Simulation summary

Crystal, Symmetry, System, Theory, Result
rhombohedral HfGe2N4, "R-3m, No. 166", "wavelength: 355, thickness: 2000, diameter: 50, bias: 3, gap: HSE06, bands: semilocal", "a photodiode's simulation (drift-diffusion, with HSE06's gap and AMSET on r2SCAN's bands)", PD bandwidth 8.86 GHz; photodiode quantum efficiency (QE) at 355 nm 99 %; bandwidth-efficiency product 8.81 GHz; J_sat 1220.6 A/cm²
orthorhombic Sc4Ga2O9, "Cmc2_1, No. 36", "wavelength: 213, thickness: 1200, diameter: 40, bias: 3, gap: HSE06, bands: semilocal", "a photodiode's simulation (drift-diffusion, with HSE06's gap and AMSET on r2SCAN's bands)", PD bandwidth 9.89 GHz; photodiode quantum efficiency (QE) at 213 nm 100 %; bandwidth-efficiency product 9.85 GHz; J_sat 2896.0 A/cm²
orthorhombic Li10Au3Zn4GaAl2As10, "C222, No. 21", "wavelength: 780, thickness: 2500, diameter: 30, bias: 5, gap: HSE06, bands: semilocal", "a photodiode's simulation (drift-diffusion, with HSE06's gap and AMSET on r2SCAN's bands)", PD bandwidth 21.69 GHz; photodiode quantum efficiency (QE) at 780 nm 100 %; bandwidth-efficiency product 21.69 GHz; J_sat 2590.3 A/cm²
monoclinic Cd4SnGe2SiAs8, "P2, No. 3", -, "a photodiode's simulation (drift-diffusion, with HSE06's gap and carriers and r2SCAN+rVV10's spectrum)", PD bandwidth 91.17 GHz; bandwidth-efficiency product 87.79 GHz; J_sat 32167.2 A/cm²; photodiode quantum efficiency (QE) at 850 nm 96 %